Simulation summary

crystal	space group	method	result
Ag2S2O7	P-1	r2SCAN shifted to the HSE06 gap	refractive index at 589 nm (at 30° from c) 1.73; refractive index at 589 nm (at 28° from a) 1.73; refractive index at 589 nm (at 35° from b) 1.74
C$_4$H$_{11}$NO$_6$P$_2$	P$\bar{1}$, no. 2	r2SCAN+rVV10 shifted to the HSE06 gap	refractive index at 589 nm (at 42° from c) 1.60; refractive index at 589 nm (at 36° from a) 1.63; refractive index at 589 nm (at 49° from c) 1.65
TiSe3	P21/m	r2SCAN+rVV10 shifted to the HSE06 gap	refractive index at 589 nm (along b) 3.29; refractive index at 589 nm (nearly perpendicular to the ab plane) 3.54; refractive index at 589 nm (at 5° from a) 5.11
Na$_3$NdEr$_2$Se$_6$	C2/m, no. 12	r2SCAN+rVV10 shifted to the HSE06 gap	refractive index at 589 nm (perpendicular to the ab plane) 2.40; refractive index at 589 nm (along b) 2.59; refractive index at 589 nm (along a) 2.59
C9H5NO3	Pbcn	r2SCAN+rVV10 shifted to the HSE06 gap	refractive index at 589 nm (along a) 1.83; refractive index at 589 nm (along b) 2.28; refractive index at 589 nm (along c) 1.71
CsNaCeS$_3$	P2$_1$/m, no. 11	r2SCAN+rVV10 shifted to the HSE06 gap	refractive index at 589 nm (at 21° from a) 2.21; refractive index at 589 nm (at 38° from c) 2.51; refractive index at 589 nm (along b) 2.55
CsAlS3	Cc	r2SCAN+rVV10 shifted to the HSE06 gap	refractive index at 589 nm (at 6° from a) 1.92; refractive index at 589 nm (along b) 1.97; refractive index at 589 nm (nearly perpendicular to the ab plane) 2.12
BaSm$_2$CoO$_5$	Immm, no. 71	r2SCAN+U shifted to the HSE06 gap	refractive index at 589 nm (along a) 2.11; refractive index at 589 nm (along b) 2.08; refractive index at 589 nm (along c) 2.10
Li$_2$Sr$_4$Al$_2$Ta$_2$ON$_8$	P2$_1$/c, no. 14	r2SCAN shifted to the HSE06 gap	refractive index at 589 nm (at 4° from c) 2.23; refractive index at 589 nm (along b) 2.26; refractive index at 589 nm (nearly perpendicular to the bc plane) 2.28
RbIrCdH$_6$	P312, no. 149	r2SCAN shifted to the HSE06 gap	refractive index at 589 nm (across c) 2.01; refractive index at 589 nm (along c) 1.84
Zn$_2$Ti$_3$O$_8$	P6$_3$mc, no. 186	r2SCAN shifted to the HSE06 gap	refractive index at 589 nm (across c) 2.34; refractive index at 589 nm (along c) 2.12
C$_8$H$_2$Br$_4$S$_2$	C2/c, no. 15	r2SCAN+rVV10 shifted to the HSE06 gap	refractive index at 589 nm (along b) 1.77; refractive index at 589 nm (at 9° from a) 2.14; refractive index at 589 nm (nearly perpendicular to the ab plane) 2.37
La2SiO4(CN2)	P21/c	r2SCAN shifted to the HSE06 gap	refractive index at 589 nm (at 48° from c) 1.86; refractive index at 589 nm (along b) 1.94; refractive index at 589 nm (at 32° from a) 2.04
AgTiMoO6	P1	r2SCAN shifted to the HSE06 gap	refractive index at 589 nm (at 39° from a) 1.87; refractive index at 589 nm (at 30° from c) 1.80; refractive index at 589 nm (at 60° from a) 2.35
Na3PaGe2Te6	C2/m	r2SCAN+rVV10 shifted to the HSE06 gap	refractive index at 589 nm (perpendicular to the ab plane) 3.25; refractive index at 589 nm (along a) 4.73; refractive index at 589 nm (along b) 4.81
Rb$_2$ZrTe$_3$O$_{12}$	R$\bar{3}$m, no. 166	r2SCAN shifted to the HSE06 gap	refractive index at 589 nm (across c) 1.84; refractive index at 589 nm (along c) 1.89
ScCl$_3$	R$\bar{3}$, no. 148	r2SCAN+rVV10 shifted to the HSE06 gap	refractive index at 589 nm (across c) 1.90; refractive index at 589 nm (along c) 1.85
V$_4$O$_7$F$_5$	P1, no. 1	r2SCAN+U shifted to the HSE06 gap	refractive index at 589 nm (at 31° from a) 1.98; refractive index at 589 nm (at 39° from b) 2.23; refractive index at 589 nm (at 26° from c) 2.45
RbBiCrCl$_6$	C2, no. 5	r2SCAN+U+rVV10 shifted to the HSE06 gap	refractive index at 589 nm (at 17° from c) 1.76; refractive index at 589 nm (along b) 1.81; refractive index at 589 nm (at 20° from a) 1.82
CaMgF$_4$	C2/c, no. 15	r2SCAN shifted to the HSE06 gap	refractive index at 589 nm (at 12° from c) 1.42; refractive index at 589 nm (along b) 1.43; refractive index at 589 nm (at 27° from a) 1.44
C$_3$H$_{10}$CdCl$_3$N	Pnma, no. 62	r2SCAN+rVV10 shifted to the HSE06 gap	refractive index at 589 nm (along a) 1.69; refractive index at 589 nm (along b) 1.70; refractive index at 589 nm (along c) 1.68
LiBiSnTe3	P3m1	r2SCAN shifted to the HSE06 gap + spin-orbit coupling	refractive index at 589 nm (across c) 4.38; refractive index at 589 nm (along c) 5.03
Rb3Ni2PaO6	C2/m	r2SCAN+U shifted to the HSE06 gap	refractive index at 589 nm (perpendicular to the ab plane) 1.89; refractive index at 589 nm (along b) 1.97; refractive index at 589 nm (along a) 1.97
Li$_6$TeO$_6$	R$\bar{3}$, no. 148	r2SCAN shifted to the HSE06 gap	refractive index at 589 nm (across c) 1.71; refractive index at 589 nm (along c) 1.72
AuGaSe$_2$	P4$_2$/m, no. 84	r2SCAN+rVV10 shifted to the HSE06 gap	refractive index at 589 nm (across c) 2.54; refractive index at 589 nm (along c) 2.61
CsMgGaBr4	P21/m	r2SCAN+rVV10 shifted to the HSE06 gap	refractive index at 589 nm (along b) 1.90; refractive index at 589 nm (at 39° from c) 1.94; refractive index at 589 nm (at 14° from a) 1.99
BaCa2Y6O12	P-6	r2SCAN shifted to the HSE06 gap	refractive index at 589 nm (across c) 1.95; refractive index at 589 nm (along c) 1.97
LaScO$_2$Se	Cmcm, no. 63	r2SCAN shifted to the HSE06 gap	refractive index at 589 nm (along a) 2.64; refractive index at 589 nm (along b) 2.36; refractive index at 589 nm (along c) 2.65
PdAuF6	P21/c	r2SCAN shifted to the HSE06 gap	refractive index at 589 nm (perpendicular to the ab plane) 2.37; refractive index at 589 nm (along a) 2.98; refractive index at 589 nm (along b) 3.07
CdPuF5	C2/c	r2SCAN shifted to the HSE06 gap	refractive index at 589 nm (along b) 1.51; refractive index at 589 nm (at 3° from c) 1.52; refractive index at 589 nm (nearly perpendicular to the bc plane) 1.53
C20H18S2	Cmc21	r2SCAN+rVV10 shifted to the HSE06 gap	refractive index at 589 nm (along a) 2.08; refractive index at 589 nm (along b) 1.76; refractive index at 589 nm (along c) 1.85
BaPu(BO$_3$)$_2$	R$\bar{3}$, no. 148	r2SCAN shifted to the HSE06 gap	refractive index at 589 nm (across c) 1.89; refractive index at 589 nm (along c) 1.75